Relaxed structures from a DFT study of these cases:
- an As dangling bond (backed by two Ga and one Al) with O in place of the As near the interface of Al2O3 on As-terminated GaAs(001)
- an As dangling bond (backed by two Ga and one Al) near the interface of Al2O3 on As-terminated GaAs(001)

They can include metastable forms and reference structures, such as a clean host or a free molecule. Learned potentials proposed many of the starting structures, and made any amorphous part.

A periodic cell (Al56As55Ga48H3O79), relaxed in r2SCAN:
241
Lattice="11.3358 0 0 0 11.3358 0 -0.0883 -0.3394 31.3893" pbc="T T T"
As 9.614 3.457 0.189
As 3.511 3.672 0.325
As 7.537 7.319 0.326
As 0.862 0.368 0.399
As 10.396 9.886 0.55
As 4.872 10.172 0.73
As 6.575 0.628 0.911
O 1.443 6.751 0.964
Ga 8.587 5.319 1.449
Ga 11.205 2.509 1.698
Ga 5.318 2.747 1.75
Ga 2.566 5.493 1.714
Ga 0.324 7.847 1.883
Ga 5.893 8.197 1.89
Ga 2.776 11.022 1.881
Ga 8.624 10.894 2.039
As 7.064 3.985 3.011
As 9.9 6.669 3.123
As 4.25 6.776 3.088
As 1.328 3.895 3.173
As 9.939 1.131 3.299
As 4.133 1.182 3.28
As 1.488 9.501 3.28
As 7.163 9.555 3.441
Ga 5.661 5.346 4.511
Ga 8.411 2.566 4.567
Ga 11.265 5.272 4.607
Ga 0.016 10.971 4.644
Ga 2.737 2.575 4.681
Ga 2.908 8.103 4.661
Ga 8.592 8.07 4.695
Ga 5.625 11.055 4.66
As 7.062 1.127 6.037
As 4.245 3.967 6.014
As 1.409 6.692 6.011
As 7.066 6.702 6.034
As 1.392 1.074 6.072
As 9.845 3.907 6.052
As 4.248 9.589 6.065
As 9.957 9.554 6.071
Ga 5.634 2.534 7.442
Ga 5.677 8.164 7.45
Ga 8.492 10.998 7.434
Ga 11.28 2.478 7.457
Ga 2.82 5.329 7.468
Ga 8.459 5.312 7.485
Ga 0.033 8.125 7.454
Ga 2.82 10.997 7.485
As 4.247 1.099 8.869
As 9.887 1.064 8.888
As 1.387 3.892 8.863
As 7.045 3.906 8.896
As 9.907 6.741 8.858
As 4.239 6.763 8.871
As 1.409 9.551 8.881
As 7.084 9.582 8.867
Ga 2.812 2.49 10.293
Ga 8.465 2.486 10.301
Ga 11.3 5.31 10.276
Ga 5.649 5.353 10.293
Ga 2.823 8.158 10.311
Ga 8.496 8.151 10.284
Ga 11.304 10.949 10.284
Ga 5.674 11.022 10.28
As 1.395 1.031 11.669
As 7.091 1.067 11.742
As 4.232 3.944 11.693
As 9.846 3.943 11.704
As 1.39 6.706 11.699
As 7.088 6.739 11.723
As 4.246 9.61 11.682
As 9.877 9.555 11.728
Ga 11.254 2.444 13.001
Ga 5.689 2.566 13.09
Ga 2.801 5.311 13.15
Ga 11.268 8.079 13.103
Ga 5.684 8.216 13.071
Ga 2.837 11.002 13.131
Ga 8.452 5.327 13.231
Ga 8.494 10.974 13.2
As 1.359 3.765 14.422
As 9.953 1.087 14.528
As 4.263 1.187 14.471
As 4.285 6.81 14.49
As 1.383 9.488 14.452
As 7.037 9.54 14.606
As 7.036 3.886 14.671
As 9.91 6.723 14.659
Ga 11.228 5.026 15.895
Ga 2.831 8.176 15.917
Ga 0.111 10.972 15.89
Ga 5.664 11.134 15.893
Ga 2.799 2.49 15.973
Ga 5.484 5.305 16.007
Ga 8.532 2.423 16.067
Ga 8.538 8.22 16.109
As 1.921 6.05 17.007
As 9.574 10.146 17.129
As 3.705 10.201 17.141
As 1.851 0.61 17.382
As 3.705 4.331 17.425
As 7.04 1.022 17.538
As 10.126 3.577 17.488
As 7.044 6.684 17.483
H 5.942 2.108 17.71
H 1.422 6.253 18.43
Al 8.693 5.2 18.558
Al 10.042 9.847 19.394
Al 4.25 10.264 19.485
O 9.738 6.11 19.647
Al 6.393 7.393 19.7
O 10.904 8.329 19.936
O 5.076 8.736 20.002
O 5.313 0.291 20.089
O 8.189 4.332 20.13
O 8.417 10.137 20.114
O 2.733 1.987 20.249
O 2.251 7.505 20.197
O 2.585 10.31 20.161
Al 7.271 0.125 20.281
Al 1.489 0.563 20.395
O 5.482 3.254 20.42
O 5.13 6.26 20.44
Al 1.199 9.074 20.369
O 0.072 10.649 20.39
O 8.251 1.602 20.572
Al 4.448 1.799 20.567
O 0.263 1.953 20.609
O 0.357 4.627 20.589
Al 1.553 5.915 20.713
Al 3.949 7.561 20.693
Al 7.248 3.074 20.817
O 2.846 4.683 20.776
O 7.739 7.746 20.772
Al 1.538 3.266 20.907
Al 9.888 4.752 20.884
Al 9.587 7.42 20.871
Al 4.593 4.703 21.125
Al 9.985 1.655 21.287
Al 7.869 9.227 21.856
O 9.698 3.273 22.06
O 9.715 6.058 22.119
O 9.603 8.881 22.13
O 1.072 9.051 22.147
O 7.199 10.909 22.114
O 1.805 0.6 22.263
O 4.413 1.707 22.34
O 1.338 6.371 22.439
O 3.769 7.716 22.43
Al 10.93 10.095 22.366
O 10.14 0.373 22.477
O 7.014 2.937 22.599
O 4.841 4.544 22.848
O 1.495 3.433 22.85
Al 3.433 0.387 23.015
Al 2.071 7.904 22.996
O 4.165 10.237 22.96
O 6.681 8.509 23.175
Al 4.939 8.792 23.277
Al 8.579 3.075 23.422
Al 1.373 1.786 23.528
Al 5.452 2.62 23.45
Al 1.324 5.06 23.619
Al 7.504 0.224 23.743
Al 9.52 5.963 23.833
O 8.645 1.543 24.206
O 11.178 10.275 24.177
O 6.013 0.952 24.366
O 8.515 4.53 24.378
Al 10.044 0.38 24.497
O 2.761 1.138 24.485
O -0.012 1.727 24.541
O 11.108 5.411 24.531
O 2.745 5.609 24.549
O 8.758 7.396 24.462
Al 4.607 5.071 24.585
O 8.64 10.408 24.559
O 2.048 8.445 24.665
Al 6.737 7.67 24.836
O 4.963 3.341 24.957
O 6.3 5.935 25.039
O 4.909 8.222 24.951
Al 9.12 8.891 25.353
Al 0.77 9.49 25.392
Al 3.465 9.011 25.82
Al 7.531 4.911 25.864
Al 5.615 0.38 26.004
O 4.263 10.595 25.952
Al 2.862 0.542 26.173
Al -0.013 1.966 26.304
Al 10.813 5.078 26.297
Al 2.694 6.06 26.32
O 7.574 8.512 26.279
O 10.731 8.742 26.311
O 1.93 10.323 26.358
O 10.314 0.508 26.495
O 4.107 5.061 26.475
O 9.052 5.627 26.649
Al 4.726 3.413 26.738
O 10.637 3.458 26.725
O 4.449 1.528 26.829
O 1.684 1.829 26.828
O 6.992 0.079 26.936
O 1.073 5.64 26.911
O 6.559 3.866 26.979
O 3.114 7.683 26.983
Al 7.717 8.383 28.011
Al 11.108 8.702 28.136
Al 10.316 0.355 28.276
O 3.775 3.176 28.42
Al 8.875 5.626 28.435
O 7.442 6.71 28.506
Al 1.651 2.342 28.567
O 9.402 8.61 28.632
Al 6.933 0.137 28.655
Al 4.429 1.41 28.737
O 0.991 7.589 28.743
O 0.2 10.371 28.656
O 11.14 1.84 28.768
Al 6.805 3.578 28.756
Al 1.011 5.704 28.775
Al 2.93 7.699 28.794
O 8.483 3.998 28.926
O 10.545 5.468 28.912
O 5.122 -0.237 28.98
O 6.221 1.936 28.996
O 8.797 0.016 29.122
O 2.643 0.912 29.088
O 2.822 5.903 29.145
O 1.071 3.902 29.172
O 7.097 9.53 29.229
O 4.827 7.774 29.293
Al 10.545 3.568 29.379
O 5.639 4.864 29.413
O 2.93 9.428 29.373
Al 1.748 10.753 29.584
Al 3.871 4.499 29.652
Al 4.757 9.543 29.73
Al 6.108 6.564 29.754
Al 8.8 9.734 29.983
H 6.848 0.427 30.834

A periodic cell (Al56As55Ga48H3O79, charge +2), relaxed in r2SCAN:
241
Lattice="11.3358 0 0 0 11.3358 0 -0.0883 -0.3394 31.3893" pbc="T T T"
As 10.041 3.879 0.138
As 3.488 3.668 0.324
As 7.532 7.342 0.324
As 0.861 0.355 0.391
As 10.391 9.88 0.562
As 4.861 10.168 0.735
As 6.558 0.617 0.918
O 1.438 6.762 0.961
Ga 8.584 5.378 1.463
Ga 11.239 2.469 1.654
Ga 5.3 2.74 1.732
Ga 2.553 5.495 1.701
Ga 0.322 7.865 1.87
Ga 5.883 8.204 1.894
Ga 2.776 11.027 1.882
Ga 8.611 10.882 2.04
As 7.069 3.984 2.969
As 9.914 6.691 3.14
As 4.24 6.777 3.076
As 1.325 3.892 3.162
As 4.129 1.19 3.279
As 9.921 1.153 3.265
As 1.491 9.507 3.277
As 7.155 9.555 3.449
Ga 8.408 2.588 4.55
Ga 5.668 5.359 4.485
Ga 11.269 5.265 4.602
Ga 0.018 10.99 4.616
Ga 2.734 2.578 4.681
Ga 2.91 8.106 4.653
Ga 8.594 8.081 4.701
Ga 5.62 11.064 4.655
As 7.062 1.143 6.017
As 9.839 3.916 6.041
As 4.25 3.979 5.986
As 1.408 6.699 5.995
As 7.063 6.705 6.02
As 1.387 1.084 6.062
As 4.243 9.597 6.055
As 9.962 9.577 6.056
Ga 5.632 2.543 7.428
Ga 11.275 2.488 7.448
Ga 0.035 8.134 7.439
Ga 5.673 8.168 7.437
Ga 8.493 11.014 7.415
Ga 2.824 5.337 7.452
Ga 8.456 5.32 7.477
Ga 2.815 11.003 7.474
As 4.242 1.112 8.848
As 1.388 3.906 8.841
As 9.904 6.749 8.843
As 7.084 9.594 8.839
As 9.883 1.077 8.873
As 7.037 3.918 8.88
As 4.231 6.773 8.853
As 1.406 9.562 8.867
Ga 2.811 2.508 10.278
Ga 8.46 2.492 10.287
Ga 11.301 5.317 10.271
Ga 5.639 5.361 10.282
Ga 2.822 8.169 10.302
Ga 8.489 8.162 10.263
Ga 5.676 11.031 10.257
Ga 11.302 10.963 10.267
As 1.397 1.045 11.644
As 7.078 1.083 11.723
As 9.841 3.938 11.695
As 4.223 3.958 11.678
As 1.39 6.718 11.685
As 7.081 6.75 11.695
As 4.255 9.622 11.658
As 9.87 9.567 11.701
Ga 11.266 2.443 13.003
Ga 5.683 2.58 13.084
Ga 2.798 5.328 13.147
Ga 11.256 8.097 13.085
Ga 5.683 8.218 13.059
Ga 2.853 11.026 13.098
Ga 8.434 5.33 13.202
Ga 8.488 10.977 13.174
As 1.349 3.789 14.41
As 1.403 9.508 14.395
As 9.916 1.093 14.521
As 4.244 1.216 14.455
As 4.281 6.831 14.477
As 9.893 6.727 14.615
As 7.014 9.58 14.586
As 7.022 3.912 14.656
Ga 0.17 11.038 15.83
Ga 5.637 -0.168 15.887
Ga 11.212 5.054 15.886
Ga 2.824 8.206 15.898
Ga 2.787 2.525 15.97
Ga 5.467 5.327 16.007
Ga 8.525 2.462 16.056
Ga 8.463 8.185 16.061
As 1.898 6.097 16.98
As 9.916 9.793 17.098
As 3.696 10.223 17.141
As 1.852 0.64 17.377
As 3.674 4.376 17.423
As 7.083 1 17.494
As 10.127 3.595 17.473
As 7.031 6.683 17.497
H 6.035 2.097 17.738
H 1.412 6.347 18.391
Al 8.693 5.201 18.576
Al 10.035 9.841 19.444
Al 4.237 10.257 19.499
O 9.72 6.109 19.678
Al 6.378 7.393 19.725
O 10.889 8.323 19.98
O 5.051 8.724 20.011
O 5.325 0.281 20.084
O 8.181 4.316 20.127
O 8.405 10.134 20.078
O 2.226 7.488 20.227
O 2.569 10.311 20.17
Al 7.263 0.101 20.329
O 2.721 1.971 20.262
Al 1.473 0.561 20.434
O 5.467 3.236 20.41
O 5.119 6.249 20.449
Al 1.186 9.067 20.398
O 0.059 10.651 20.401
O 8.239 1.584 20.561
Al 4.438 1.78 20.579
O 0.25 1.95 20.606
O 0.341 4.621 20.606
Al 3.93 7.543 20.712
Al 7.234 3.057 20.808
O 2.829 4.676 20.799
Al 1.531 5.906 20.77
O 7.727 7.744 20.796
Al 1.523 3.259 20.93
Al 9.874 4.746 20.911
Al 9.578 7.411 20.912
Al 4.581 4.686 21.125
Al 9.976 1.647 21.29
Al 7.849 9.196 21.908
O 9.68 3.259 22.062
O 7.207 10.887 22.129
O 9.709 6.045 22.156
O 9.589 8.892 22.154
O 1.06 9.055 22.176
O 1.766 0.604 22.293
O 4.396 1.68 22.347
O 3.749 7.7 22.448
Al 10.922 10.104 22.409
O 10.141 0.388 22.502
O 1.297 6.364 22.488
O 6.999 2.891 22.586
O 4.838 4.507 22.843
O 1.467 3.427 22.875
Al 3.4 0.378 23.031
Al 2.054 7.895 23.026
O 4.133 10.227 22.963
O 6.656 8.501 23.194
Al 4.912 8.787 23.295
Al 5.44 2.599 23.446
Al 8.556 3.048 23.415
Al 1.336 1.787 23.573
Al 1.293 5.044 23.668
Al 7.504 0.21 23.764
Al 9.503 5.928 23.875
O 8.631 1.535 24.234
O 11.189 10.308 24.211
O 6.005 0.928 24.372
O 8.47 4.5 24.363
Al 10.037 0.394 24.549
O 2.738 1.129 24.504
O 2.752 5.601 24.543
O 8.741 7.38 24.469
O -0.039 1.784 24.62
Al 4.592 5.046 24.57
O 11.073 5.346 24.609
O 8.643 10.397 24.575
O 2.037 8.439 24.694
Al 6.711 7.656 24.85
O 4.961 3.321 24.956
O 6.262 5.922 25.025
O 4.894 8.221 24.968
Al 9.104 8.871 25.362
Al 0.764 9.49 25.418
Al 7.475 4.877 25.832
Al 3.458 9.008 25.843
Al 5.615 0.366 26.013
O 4.254 10.592 25.969
Al 2.857 0.534 26.187
Al 2.717 6.063 26.308
O 7.556 8.5 26.286
O 10.719 8.723 26.321
Al -0.02 1.962 26.398
Al 10.787 5.104 26.415
O 1.922 10.32 26.392
O 10.295 0.5 26.521
O 4.104 5.036 26.481
O 8.972 5.591 26.61
Al 4.712 3.392 26.732
O 4.457 1.52 26.846
O 1.702 1.845 26.836
O 6.996 0.065 26.946
O 1.112 5.628 26.888
O 10.617 3.461 26.955
O 6.539 3.84 26.983
O 3.127 7.674 27.002
Al 7.698 8.38 28.014
Al 11.098 8.66 28.145
Al 10.32 0.297 28.295
O 3.741 3.148 28.443
Al 8.825 5.632 28.391
O 7.412 6.707 28.511
Al 1.744 2.356 28.574
O 9.388 8.584 28.642
Al 6.94 0.115 28.663
Al 4.445 1.385 28.745
O 11.181 1.772 28.741
Al 6.807 3.561 28.747
O 10.546 5.505 28.657
Al 1.039 5.702 28.744
O 0.197 10.324 28.671
O 1 7.569 28.755
Al 2.938 7.687 28.808
O 8.498 3.983 28.909
O 5.133 -0.254 28.988
O 6.229 1.923 29.015
Al 10.542 3.536 28.986
O 2.663 0.885 29.094
O 1.057 3.903 29.089
O 8.799 -0.007 29.151
O 2.834 5.891 29.163
O 7.089 9.516 29.244
O 4.824 7.761 29.314
O 5.645 4.841 29.424
O 2.934 9.415 29.387
Al 1.75 10.736 29.567
Al 3.875 4.489 29.658
Al 4.76 9.53 29.736
Al 6.095 6.55 29.764
Al 8.789 9.699 29.998
H 6.829 0.416 30.841

A periodic cell (Al56As55Ga48H3O79, charge +1, net moment 1 μB), relaxed in r2SCAN:
241
Lattice="11.3358 0 0 0 11.3358 0 -0.0883 -0.3394 31.3893" pbc="T T T"
As 9.678 3.498 0.049
As 3.509 3.655 0.33
As 7.556 7.328 0.302
As 0.871 0.364 0.387
As 10.414 9.878 0.553
As 4.882 10.172 0.733
As 6.587 0.624 0.905
O 1.462 6.761 0.948
Ga 8.631 5.305 1.376
Ga 11.206 2.531 1.616
Ga 5.334 2.743 1.739
Ga 2.57 5.494 1.705
Ga 0.338 7.849 1.87
Ga 5.911 8.199 1.879
Ga 2.787 11.025 1.87
Ga 8.639 10.896 2.033
As 7.091 3.994 2.969
As 1.324 3.892 3.145
As 9.91 6.661 3.091
As 4.264 6.776 3.069
As 4.144 1.184 3.269
As 9.958 1.156 3.256
As 1.5 9.504 3.267
As 7.178 9.556 3.431
Ga 8.425 2.573 4.532
Ga 5.684 5.348 4.478
Ga 11.273 5.274 4.581
Ga 2.923 8.105 4.64
Ga 0.027 10.987 4.61
Ga 5.636 11.058 4.643
Ga 2.743 2.584 4.655
Ga 8.61 8.065 4.669
As 7.077 1.134 6.011
As 9.853 3.912 6.03
As 4.259 3.973 5.986
As 1.419 6.695 5.987
As 7.079 6.704 6.013
As 4.259 9.593 6.048
As 9.974 9.56 6.041
As 1.403 1.081 6.05
Ga 5.645 2.539 7.412
Ga 11.29 2.485 7.429
Ga 2.833 5.335 7.437
Ga 0.048 8.131 7.427
Ga 5.689 8.167 7.423
Ga 8.506 11.002 7.398
Ga 8.47 5.314 7.46
Ga 2.829 11.003 7.46
As 4.257 1.106 8.847
As 1.399 3.9 8.839
As 9.92 6.743 8.839
As 4.248 6.768 8.848
As 7.099 9.588 8.839
As 9.897 1.068 8.861
As 7.053 3.911 8.877
As 1.422 9.558 8.863
Ga 5.691 11.027 10.246
Ga 2.823 2.501 10.265
Ga 8.475 2.486 10.269
Ga -0.024 5.31 10.255
Ga 5.654 5.358 10.266
Ga 2.837 8.164 10.287
Ga 8.505 8.155 10.251
Ga -0.021 10.959 10.252
As 1.407 1.038 11.645
As 7.097 1.076 11.723
As 9.858 3.928 11.69
As 4.239 3.952 11.675
As 1.4 6.713 11.682
As 7.1 6.743 11.697
As 4.274 9.613 11.662
As 9.884 9.563 11.699
Ga 11.278 2.442 12.993
Ga 5.697 2.575 13.068
Ga 2.809 5.32 13.129
Ga 11.271 8.093 13.07
Ga 5.699 8.208 13.053
Ga 2.868 11.021 13.086
Ga 8.449 5.314 13.188
Ga 8.501 10.972 13.161
As 1.358 3.786 14.412
As 1.415 9.501 14.399
As 9.923 1.093 14.524
As 4.26 1.21 14.453
As 4.294 6.821 14.477
As 9.909 6.714 14.611
As 7.029 9.58 14.597
As 7.034 3.902 14.655
Ga 0.201 11.068 15.796
Ga 5.641 -0.17 15.891
Ga 11.226 5.044 15.888
Ga 2.841 8.196 15.896
Ga 2.802 2.521 15.957
Ga 5.474 5.311 15.999
Ga 8.447 8.14 16.028
Ga 8.534 2.466 16.055
As 1.915 6.085 16.989
As 9.982 9.723 17.077
As 3.705 10.216 17.15
As 1.865 0.639 17.377
As 3.688 4.362 17.424
As 7.09 0.999 17.503
As 10.129 3.598 17.486
As 7.029 6.676 17.508
H 6.068 2.112 17.752
H 1.434 6.32 18.407
Al 8.696 5.205 18.586
Al 10.046 9.859 19.451
Al 4.241 10.272 19.507
O 9.72 6.123 19.687
Al 6.376 7.409 19.729
O 10.894 8.337 19.973
O 5.053 8.738 20.021
O 8.419 10.166 20.038
O 5.326 0.297 20.092
O 8.181 4.331 20.145
O 2.226 7.502 20.236
O 2.574 10.324 20.183
Al 7.27 0.115 20.323
O 2.721 1.984 20.274
Al 1.476 0.576 20.446
O 5.468 3.252 20.424
Al 1.192 9.082 20.408
O 0.069 10.664 20.396
O 5.117 6.266 20.459
O 8.238 1.601 20.576
Al 4.439 1.795 20.59
O 0.249 1.964 20.617
O 0.339 4.634 20.62
Al 3.93 7.561 20.724
Al 7.234 3.073 20.828
O 2.829 4.687 20.809
Al 1.533 5.917 20.777
O 7.725 7.77 20.801
Al 1.522 3.27 20.947
Al 9.873 4.762 20.927
Al 9.578 7.428 20.915
Al 4.582 4.702 21.14
Al 9.976 1.664 21.304
Al 7.84 9.193 21.944
O 9.68 3.275 22.078
O 9.589 8.91 22.146
O 7.22 10.89 22.126
O 9.704 6.065 22.167
O 1.054 9.063 22.183
O 1.764 0.616 22.303
O 4.396 1.696 22.356
Al 10.921 10.118 22.427
O 10.145 0.399 22.504
O 1.295 6.372 22.495
O 3.741 7.716 22.458
O 7 2.906 22.604
O 1.465 3.434 22.887
O 4.841 4.534 22.855
O 4.15 10.246 22.943
Al 3.4 0.388 23.038
Al 2.046 7.903 23.039
O 6.646 8.507 23.208
Al 4.902 8.8 23.31
Al 8.558 3.062 23.436
Al 5.441 2.602 23.464
Al 1.334 1.795 23.596
Al 1.289 5.055 23.681
Al 7.509 0.219 23.767
Al 9.502 5.943 23.891
O 8.634 1.542 24.24
O 11.188 10.317 24.222
O 6.01 0.937 24.375
O 8.469 4.515 24.38
O 2.741 1.133 24.511
O 8.739 7.401 24.468
Al 10.039 0.404 24.582
O -0.038 1.787 24.644
Al 4.588 5.057 24.588
O 11.073 5.362 24.615
O 2.744 5.616 24.556
O 8.642 10.401 24.575
O 2.03 8.456 24.7
Al 6.701 7.666 24.868
O 4.935 3.325 24.96
O 6.264 5.932 25.041
O 4.884 8.229 24.978
Al 9.1 8.88 25.379
Al 0.758 9.502 25.437
Al 7.481 4.894 25.861
Al 3.448 9.021 25.861
Al 5.617 0.374 26.022
O 4.257 10.6 25.96
Al 2.861 0.549 26.2
Al 2.708 6.065 26.329
O 7.548 8.515 26.291
O 10.715 8.73 26.331
Al -0.027 1.968 26.44
Al 10.784 5.101 26.426
O 1.928 10.329 26.398
O 10.292 0.489 26.523
O 4.102 5.047 26.485
O 8.984 5.625 26.618
Al 4.704 3.398 26.742
O 4.455 1.525 26.848
O 1.711 1.864 26.832
O 6.999 0.071 26.948
O 10.599 3.468 26.948
O 1.104 5.626 26.905
O 6.527 3.842 26.978
O 3.116 7.681 27.009
Al 7.687 8.386 28.021
Al 11.091 8.656 28.165
Al 10.32 0.288 28.303
O 3.731 3.155 28.441
Al 8.828 5.656 28.407
O 7.393 6.713 28.49
Al 1.742 2.362 28.578
O 9.378 8.575 28.646
Al 6.939 0.121 28.671
O 11.194 1.768 28.698
O 10.542 5.507 28.704
O 0.199 10.319 28.669
Al 4.44 1.389 28.755
Al 6.795 3.571 28.754
Al 1.03 5.697 28.768
O 0.998 7.568 28.766
Al 2.935 7.688 28.821
O 8.469 4.018 28.88
O 5.13 -0.252 28.98
O 6.219 1.929 29.008
O 8.797 -0.024 29.144
O 2.662 0.885 29.084
Al 10.527 3.534 29.092
O 1.05 3.899 29.121
O 2.829 5.89 29.163
O 7.077 9.519 29.247
O 4.818 7.762 29.311
O 5.631 4.849 29.416
O 2.936 9.418 29.384
Al 1.751 10.736 29.581
Al 3.869 4.488 29.672
Al 4.764 9.533 29.739
Al 6.092 6.553 29.763
Al 8.779 9.69 30.019
H 6.855 0.427 30.827

A periodic cell (Al56As55Ga48H3O79), relaxed in r2SCAN:
241
Lattice="11.3358 0 0 0 11.3358 0 -0.0883 -0.3394 31.3893" pbc="T T T"
As 9.672 3.496 0.06
As 3.51 3.664 0.325
As 7.548 7.323 0.303
As 0.868 0.362 0.386
As 10.406 9.877 0.549
As 4.877 10.17 0.729
As 6.581 0.624 0.903
O 1.457 6.76 0.954
Ga 8.622 5.304 1.386
Ga 11.201 2.53 1.626
Ga 5.328 2.744 1.742
Ga 2.567 5.494 1.711
Ga 0.332 7.848 1.877
Ga 5.905 8.197 1.881
Ga 2.781 11.023 1.873
Ga 8.634 10.895 2.033
As 7.084 3.992 2.977
As 9.904 6.66 3.099
As 4.259 6.777 3.075
As 1.321 3.892 3.151
As 4.138 1.183 3.271
As 9.951 1.153 3.261
As 1.494 9.504 3.273
As 7.173 9.556 3.432
Ga 8.42 2.57 4.544
Ga 5.678 5.347 4.49
Ga 11.269 5.273 4.591
Ga 0.02 10.986 4.622
Ga 2.738 2.581 4.665
Ga 2.917 8.105 4.651
Ga 8.602 8.066 4.679
Ga 5.631 11.056 4.652
As 7.071 1.132 6.021
As 9.849 3.91 6.039
As 4.253 3.971 5.995
As 1.414 6.694 5.997
As 7.073 6.703 6.022
As 1.397 1.079 6.06
As 4.254 9.592 6.057
As 9.965 9.561 6.051
Ga 5.639 2.537 7.428
Ga 11.284 2.482 7.447
Ga 0.039 8.132 7.439
Ga 5.684 8.165 7.441
Ga 8.498 11.001 7.42
Ga 2.827 5.332 7.454
Ga 8.464 5.314 7.475
Ga 2.823 11.001 7.475
As 9.913 6.747 8.847
As 4.252 1.103 8.858
As 9.89 1.067 8.878
As 1.393 3.897 8.853
As 7.048 3.909 8.887
As 4.243 6.766 8.863
As 1.413 9.555 8.872
As 7.09 9.586 8.857
Ga 2.816 2.494 10.285
Ga 8.468 2.489 10.295
Ga 11.305 5.315 10.268
Ga 5.652 5.355 10.287
Ga 2.827 8.161 10.304
Ga 8.501 8.155 10.276
Ga -0.029 10.953 10.277
Ga 5.678 11.026 10.272
As 1.398 1.036 11.663
As 7.093 1.071 11.739
As 4.234 3.947 11.689
As 9.849 3.947 11.698
As 1.393 6.71 11.695
As 7.092 6.743 11.717
As 4.25 9.614 11.676
As 9.878 9.56 11.723
Ga 11.256 2.447 12.999
Ga 5.69 2.568 13.09
Ga 2.803 5.315 13.148
Ga 11.269 8.083 13.1
Ga 5.688 8.22 13.066
Ga 2.839 11.006 13.126
Ga 8.454 5.331 13.227
Ga 8.495 10.978 13.199
As 1.358 3.771 14.422
As 1.384 9.494 14.448
As 9.953 1.091 14.53
As 4.263 1.19 14.471
As 4.289 6.815 14.487
As 7.037 9.544 14.606
As 7.037 3.892 14.671
As 9.909 6.729 14.657
Ga 11.226 5.034 15.896
Ga 2.831 8.179 15.911
Ga 0.112 10.975 15.892
Ga 5.661 11.136 15.897
Ga 2.797 2.494 15.975
Ga 5.485 5.311 16.009
Ga 8.532 2.43 16.071
Ga 8.537 8.225 16.112
As 1.919 6.06 17.004
As 9.58 10.145 17.138
As 3.701 10.201 17.147
As 1.85 0.613 17.386
As 3.702 4.339 17.427
As 7.036 1.025 17.541
As 10.122 3.589 17.493
As 7.041 6.691 17.495
H 5.938 2.111 17.713
H 1.432 6.281 18.425
Al 8.688 5.206 18.573
Al 10.031 9.84 19.408
Al 4.234 10.258 19.495
O 9.724 6.111 19.675
Al 6.384 7.392 19.716
O 10.892 8.327 19.959
O 5.06 8.731 20.018
O 5.302 0.284 20.094
O 8.176 4.33 20.14
O 8.403 10.129 20.12
O 2.231 7.498 20.225
O 2.568 10.31 20.177
Al 7.261 0.121 20.283
O 2.717 1.982 20.265
Al 1.469 0.565 20.409
O 5.467 3.243 20.42
O 5.118 6.255 20.448
Al 1.183 9.073 20.393
O 0.054 10.65 20.411
O 8.245 1.596 20.569
Al 4.433 1.788 20.574
O 0.247 1.956 20.604
O 0.342 4.625 20.609
Al 1.534 5.911 20.749
Al 3.935 7.552 20.708
Al 7.234 3.064 20.813
O 2.829 4.681 20.797
O 7.729 7.742 20.794
Al 1.521 3.262 20.927
Al 9.873 4.752 20.906
Al 9.579 7.419 20.903
Al 4.58 4.694 21.124
Al 9.975 1.655 21.289
Al 7.859 9.23 21.866
O 9.684 3.268 22.068
O 7.194 10.913 22.12
O 9.712 6.053 22.151
O 9.594 8.895 22.151
O 1.058 9.054 22.171
O 1.762 0.61 22.283
O 4.393 1.691 22.347
O 3.753 7.709 22.444
Al 10.922 10.114 22.39
O 10.139 0.398 22.503
O 1.306 6.367 22.475
O 6.999 2.907 22.594
O 4.838 4.529 22.844
O 1.468 3.429 22.872
Al 3.394 0.385 23.02
Al 2.057 7.9 23.015
O 4.126 10.234 22.974
O 6.663 8.519 23.181
Al 4.919 8.798 23.284
Al 8.559 3.06 23.42
Al 5.439 2.6 23.451
Al 1.333 1.788 23.569
Al 1.296 5.05 23.654
Al 7.503 0.22 23.752
Al 9.506 5.939 23.868
O 8.63 1.545 24.234
O 11.188 10.311 24.199
O 6.007 0.941 24.373
O 8.478 4.511 24.373
Al 10.038 0.4 24.544
O 2.736 1.131 24.497
O 2.743 5.607 24.545
O 8.741 7.388 24.463
O -0.038 1.784 24.62
Al 4.592 5.057 24.572
O 11.079 5.357 24.592
O 8.642 10.409 24.569
O 2.035 8.442 24.684
Al 6.719 7.667 24.834
O 4.939 3.327 24.95
O 6.272 5.932 25.027
O 4.897 8.226 24.957
Al 9.107 8.883 25.352
Al 0.763 9.496 25.407
Al 7.489 4.896 25.848
Al 3.459 9.013 25.831
Al 5.615 0.372 26.013
O 4.257 10.595 25.966
Al 2.857 0.542 26.183
Al 2.705 6.064 26.312
O 7.557 8.514 26.273
O 10.72 8.73 26.311
Al -0.025 1.968 26.406
Al 10.79 5.09 26.391
O 1.924 10.325 26.375
O 10.296 0.497 26.514
O 4.102 5.048 26.476
O 8.998 5.618 26.616
Al 4.706 3.4 26.73
O 4.453 1.525 26.838
O 1.704 1.853 26.827
O 6.995 0.072 26.945
O 10.614 3.465 26.931
O 1.097 5.63 26.896
O 6.532 3.847 26.969
O 3.12 7.679 26.991
Al 7.696 8.389 28.002
Al 11.097 8.667 28.14
Al 10.322 0.301 28.291
O 3.739 3.158 28.432
Al 8.838 5.651 28.403
O 7.405 6.716 28.485
Al 1.727 2.355 28.571
O 9.386 8.583 28.63
Al 6.939 0.123 28.665
Al 4.439 1.392 28.743
O 11.192 1.775 28.719
Al 6.795 3.574 28.743
O 10.543 5.501 28.74
O 0.998 7.574 28.746
O 0.201 10.328 28.659
Al 1.027 5.7 28.758
Al 2.935 7.691 28.801
O 8.47 4.014 28.878
O 5.13 -0.248 28.982
O 6.219 1.932 28.999
O 8.8 -0.016 29.135
O 2.66 0.888 29.082
Al 10.534 3.54 29.116
O 1.058 3.901 29.118
O 2.828 5.895 29.153
O 7.086 9.52 29.233
O 4.82 7.766 29.298
O 5.632 4.855 29.405
O 2.934 9.419 29.375
Al 1.749 10.739 29.577
Al 3.869 4.492 29.661
Al 4.759 9.535 29.734
Al 6.097 6.558 29.752
Al 8.787 9.696 30.001
H 6.851 0.424 30.825
